Simulation summary

compound & space group & case & method & remark & result \\
\hline
isolated system of one neutral carbon atom and one neutral hafnium atom & - & lowest-lying state found, unrestricted orbitals & scalar-relativistic r²SCAN & - & ⟨S²⟩ at 0.2 Å 2.00; ⟨S²⟩ at 0.25 Å 1.00; ⟨S²⟩ at 0.3 Å 1.00; ⟨S²⟩ at 0.35 Å 1.00; ⟨S²⟩ at 0.4 Å 2.01; ⟨S²⟩ at 0.45 Å 2.01 \\
alpha-quartz SiO2 & P3221 & As on Si's site, charge 0, spin 1/2, about C2 symmetry, nucleus: Si with 4 O at 1.61 to 1.62 Å, 3.09 Å from the atom with the most spin, mean of 2 alike & HSE06 & this charge is never the stable one & net spin within the atom's Voronoi cell 0.004 electrons; integrated p spin density inside the atomic PAW sphere 0.001 electrons; atomic d spin population ρ$_d$ (PAW sphere) 0.003 electrons \\
free-standing (101) slab of tetragonal (P42/nmc) HfO$_2$ with 6 cation layers & - & indexed on a 3.6 × 3.6 × 5.2 Å cell, bare, doped with 1 La for Hf and 1 interstitial H per 45 Å² cell, dopants in the second cation layer & r²SCAN on r²SCAN+rVV10 geometries & not checked against measurements; the doped film is only metastable & doping reaction energy (reactants: H$_2$O and hexagonal La$_2$O$_3$, by-product: monoclinic HfO$_2$) -0.250 eV per La; ΔE$_{vac}$(doped) − ΔE$_{vac}$(undoped) with ΔE$_{vac}$ taken as dopant-side face minus far face 0.09 eV \\
freestanding (001)-oriented HfO$_2$ thin film 6 cation layers thick, cut from the ferroelectric orthorhombic Pca2_1 phase & - & polar direction c, 26 Å² surface cell with 1 H⁺ attached to the negative face and 1 OH⁻ to the positive face & one-shot HSE06 on r²SCAN+rVV10 orbitals and geometries & this method missed its lab check; sensitive to the arrangement of H; the k-mesh can miss a band edge & bulk-referenced ionization potential of the positively polarized surface 7.69 eV; bulk-referenced IP on the negative side of the polarization 7.58 eV \\
amorphous indium gallium zinc oxide with an atomic ratio of In:Ga:Zn = 1:1:2 & - & interstitial H (charge 0; with a neutral H atom or a hole on O) & LAK on r²SCAN geometries & not checked against measurements; a learned potential made the glass; such forms are almost never the stable ones; some sites aren't minima in HSE06; most sites ionize in HSE06 & square root of the second central moment of the full In, Ga and H EPR hyperfine pattern (mean over 10 sites) 17.0 mT; smallest overall electron spin resonance rms line width due to In, Ga and H hyperfine structure among 10 sites 12.2 mT; square root of the second central moment of the full In, Ga and H EPR hyperfine pattern, maximum over 10 sites 21.5 mT; 1σ variation in the total rms hyperfine broadening of the ESR spectrum by In, Ga and H nuclei over 10 sites 3.3 mT \\
OSG (SiCOH) with one methyl group per three Si atoms (modeled as Si$_{30}$C$_{10}$O$_{55}$H$_{30}$) & - & reaction Si-O + HCl → Si-Cl + H-O of one molecule with one Si-O bond, single site chosen for low product energy, bond length: 1.63 Å, attacked Si coordination: 3 O + 1 C, leaving O coordination: 2 Si, bond angle at that O: 151° & r²SCAN+rVV10 & barely checked against measurements; the glass is a bond-switching model; probably about 0.2 eV too low, to judge by coupled cluster on molecules & transition-state energy relative to the gas-phase molecule and pristine glass 1.07 eV; E$_a$ (from the molecule's lowest state next to the bond) 1.18 eV \\
AlFI(a) → AlI(a) + F(a) on the Al-terminated (110) face of Al$_3$Ti & - & - & harmonic transition-state theory on optB88-vdW//rev-vdW-DF2 & the same calculation in rev-vdW-DF2 missed its lab check on barriers & log10 of the rate constant of the forward reaction in s⁻¹ at 200 °C 7.0; log10 of the rate constant of the forward reaction in s⁻¹ at 300 °C 8.0; log10 of the rate constant of the forward reaction in s⁻¹ at 400 °C 8.8; lg(k$_{rev}$/s⁻¹) at 300 °C, site-normalised, unit coverages 11.9 \\
p(2×2) asymmetric-dimer reconstruction of clean Si(100) & - & Cl atom (bonded to Si of the surface) of reacted HCl (split into Cl (on Si) and H (on Si)), adsorption density 0.85 nm⁻² & r²SCAN+rVV10 & other products may be lower & adsorbate–surface Cl–Si bond length 2.08 Å; height along the surface normal, measured from the adsorbate-free slab's topmost heavy atom 1.6 Å \\
MoO$_2$(HBr)(NH)* on the Mo/N-terminated β-Mo$_2$N(001) surface & - & - & r²SCAN+rVV10//rev-vdW-DF2 & the same calculation in rev-vdW-DF2 missed its lab check; some starts fell apart, so it may be short-lived & energy of formation from Mo(s), HBr(g), NH$_3$(g), H$_2$O(g) and H$_2$(g) -2.98 eV \\
SiO adsorbed on Ru(10-15) & - & - & rev-vdW-DF2 & - & ΔE$_{ZPE}$ upon adsorption 0.05 eV; net Bader charge of the adsorbate -0.07 e; ΔΦ$_{ads}$ at an area of 1.35 nm² per adsorbate 0.09 eV; largest harmonic frequency of the adsorbed species 775 cm⁻¹ \\
Nb & Im$\bar{3}$m, no. 229 & diffusion of the $\mathrm{W_{Nb}}$-$\mathrm{v_{Nb}}$ complex, path: the lowest for long-range travel & RPBE & a rival form or path lies close; an unconfirmed saddle; the same calculation in PBEsol missed its lab check & pressure derivative of the migration barrier, dE_m/dP 0.1 Å^3; strain derivative of the migration barrier for biaxial strain in the (110) plane (tensile positive), minimum over orientations -53 meV/%; maximum ∂E$_m$/∂ε$_{biax}$ over orientations, (110) plane, tensile strain positive 52 meV/%; strain derivative of the migration barrier for uniaxial stress along [100] (tensile strain positive) 0 meV/% \\
SrAg$_2$Ge$_2$ & I4/mmm, no. 139 & cell and coordinates from the r²SCAN meta-GGA & LAK + Boltzmann transport with a constant mean free path & the same calculation in r2SCAN missed its lab check; a component's sign depends on the scattering that is assumed & ordinary Hall effect (OHE) coefficient in a weak a-axis magnetic field at 295 K (negative for electrons) -0.344 ×10⁻¹⁰ m³/C; normal Hall coefficient at 295 K in a weak magnetic field parallel to c (negative for n-type conduction) -0.571 ×10⁻¹⁰ m³/C; directionally averaged low-field Hall coefficient R$_0$ at T = 295 K -0.420 ×10⁻¹⁰ m³/C \\
TiO$_2$ in the rutile structure with Ti partially replaced by Sc and Ta (2 and 2, respectively, in 8 formula units) & - & lowest arrangement found, stress-free, space group Imma, the ideal rutile cell's axes a ≤ b, single domain at 0 K and fixed strain & LDA & the same calculation in r2SCAN+rVV10 missed its lab check; a very soft mode makes the permittivity uncertain along one axis; functionals disagree on whether it's polar; undoped rutile TiO2 comes out much too soft & average static permittivity ⟨ε$_s$⟩ 173; static k-value in the a direction 51.4; total (electronic + ionic) dielectric constant along b 51.4; c-axis static κ 417 \\
NH$_2$⁻ formation from HfCl(NH$_2$) by gas-phase DEA with loss of neutral HfCl & - & - & ωB97M-V//ωB97X-D3(BJ) & not checked against measurements; the spin-orbit correction may lower a closed shell slightly too much & thermochemical reaction threshold ΔE(0 K) 3.87 eV \\
m-phase HfO$_2$ (P21/c) with a zirconium content of 50% of all cations & - & stress-free, Hf$_{16}$Zr$_{16}$O$_{64}$ SQS supercell, one configuration & r²SCAN+rVV10 & - & Born effective charge Z* of Zr (average) 5.25 e; Born effective charge Z* of Hf (average) 5.19 e; Born effective charge Z* of O (average) -2.61 e \\
second intermediate in the aqueous cleavage of the Si-O bond of Si(OH)3-OZr(OH)3 (a cluster model of a silicate of Zr) by HF2⁻ & - & 3 further explicit waters, etchant at 1 mol/L, associative path; at this point: adduct & ωB97M-V/SMD//B3LYP-D4 & - & Wiberg index of the scissile Si–O bond to the leaving group 0.47; intrinsic atomic orbital (IAO) charge on the Si center 1.91 e; IAO-derived partial atomic charge on the O being displaced -0.84 e; Wiberg bond index (WBI) for the new Si-F bond 0.48 \\